DFT results

* cubic ZrWMo2 (Fm-3m): PBEsol ΘD (elastic) 346.9 K
* rhombohedral Sr2SbBr (R-3m): PBEsol ΘD (elastic) 181.0 K
* orthorhombic HfV2TaC4 (Pmm2): PBEsol ΘD (elastic) 669.4 K
* Cs2ThPbS4 (P2/m): PBEsol ΘD (elastic) 204.1 K
* tetragonal SrAl2Te4 (P4/nbm): PBEsol ΘD (elastic) 195.0 K
* tetragonal K2AlInTe4 (I-42m): HSE06 ΘD (elastic) 159.2 K
* CsRbCaCl2Br2 (I4mm): PET-MAD-S 1.6 (machine-learned potential) ΘD (elastic) 165.5 K
* monoclinic ZnAl2ZrN4 (Pm): PBEsol ΘD (elastic) 569.8 K
* orthorhombic NiPdAg4 (Pmmm): PBEsol ΘD (elastic) 272.4 K
* rhombohedral CaAg2Ga (R-3m): PBEsol ΘD (elastic) 229.4 K
* orthorhombic AgAl3 (Pmmm): PBEsol ΘD (elastic) 325.2 K
* Sr2La2NaLiS2Se4 (Amm2): PET-OMat-S (machine-learned potential) ΘD (elastic) 180.7 K
* monoclinic Ba2Bi2O2TeS2 (C2/m): PBEsol ΘD (elastic) 194.3 K
* Ti2CSi (Pmc21): PBEsol ΘD (elastic) 771.8 K
* orthorhombic Cs2PtCl2Br2 (Pmm2): rev-vdW-DF2 ΘD (elastic) 125.4 K
* triclinic K2Bi2O5 (P1): MACE-MPA-0 (machine-learned potential) ΘD (elastic) 196.0 K
* orthorhombic ScCoZn (Imma): r2SCAN ΘD (elastic) 419.6 K
* rhombohedral Cs3Cu3As2 (R-3m): PBEsol ΘD (elastic) 134.1 K
* orthorhombic Co4CuAgAl2 (Cmmm): EAM (force field) ΘD (elastic) 332.7 K
* orthorhombic Mg2SnTe3 (Immm): r2SCAN ΘD (elastic) 248.2 K
* Ag3Co3SeS5 (Cm): PBEsol ΘD (elastic) 296.1 K
* orthorhombic TaRuNiCu (Pmmm): HSE06 ΘD (elastic) 409.1 K
* orthorhombic In3As2Sb (Pmn21): PET-MAD-S 1.6 (machine-learned potential) ΘD (elastic) 215.3 K
* tetragonal MgAg2SiTe4 (I-4): HISS ΘD (elastic) 183.2 K
* Hf4N4SO (Cmmm): SevenNet-l3i5 (machine-learned potential) ΘD (elastic) 262.1 K
* tetragonal CsNa2SbS4 (I-42m): PBEsol ΘD (elastic) 186.6 K
* monoclinic K2Li2PtO4 (C2/m): PBEsol ΘD (elastic) 395.2 K
* IrIn2 (P4/mmm): PBEsol ΘD (elastic) 246.5 K
* cubic RhIn2 (Fm-3m): BEEF-vdW ΘD (elastic) 211.3 K
* tetragonal NbRu2Pt (P4/mmm): HSE06 ΘD (elastic) 499.2 K
* orthorhombic Nb4Co (Fmmm): PBEsol ΘD (elastic) 318.9 K
* NaLi2Tl2Br5 (Cm): PET-MAD-S 1.6 (machine-learned potential) ΘD (elastic) 136.0 K